Calculated properties

formula, space group, functional, remark, magnetic moment [μB/atom]
tetraboron carbide, "Cm, No. 8", r²SCAN+rVV10, -, 0.00
iridium(VI) oxide, "R3̄c, No. 167", r2SCAN, -, 0.00
Ni₆AlSn intermetallic, "P4/mmm, No. 123", r2SCAN, the magnetic order is undecided, 0.00
LaMn2P2, I4/mmm, r2SCAN, -, 0.00
sodium calcium chloride (NaCaCl₃), "R3̄, No. 148", r²SCAN+rVV10, -, 0.00
Y3Fe2Si3, Cmcm, r2SCAN, -, 0.00
Ca2Cu2Sn, C2/c, r2SCAN, -, 0.00
chalcopyrite ZnSiSb₂, -, HSE06+D3, -, 0.00
ScAlCO, "R3̄m, No. 166", r²SCAN+rVV10, -, 0.00
Cu2Mg(PO4)2, P-1, r²SCAN+U, -, 0.00
Ag2BeGeS4, I-4, r2SCAN, -, 0.00
Cu3Mo2O9, Pnma, r²SCAN+U, -, 0.00
yttrium orthochromite, "Pnma, No. 62", r²SCAN+U, -, 0.00
barium iron niobium oxide (Ba₃FeNb₂O₉), "P3̄m1, No. 164", r²SCAN+U, -, 0.00
titanium chromium copper germanide (Ti₄CrCuGe₅), "I222, No. 23", r2SCAN, -, 0.00
molybdenum iron silicide (Mo₂Fe₃Si), "P6₃/mmc, No. 194", OFR2, -, 0.87
Zr₄AsTe₅, "C2/m, No. 12", r²SCAN+rVV10, -, 0.00
K2Ge(OH)6, R-3, r²SCAN+rVV10, -, 0.00
Sc2Ni2Sn, P4/mbm, r2SCAN, -, 0.00
praseodymium manganese silicide (PrMn₂Si₂), "I4/mmm, No. 139", r2SCAN, 4f moments left out, 0.00
Ca₈Y intermetallic, "I4/mmm, No. 139", r2SCAN, -, 0.00
BiInSe3, P21/m, r²SCAN+rVV10, -, 0.00
CsS₃Br₂, "P1̄, No. 2", r²SCAN+rVV10, -, 0.00
CaIn intermetallic, "I4/mmm, No. 139", r2SCAN, -, 0.00